Computed values

1. In3AlSb3As (space group Cm, monoclinic), -1% uniaxial strain parallel to [100]: r2SCAN meta-GGA longest As bond length in the first coordination shell 2.678 angstrom, average Poisson strain 0.265 %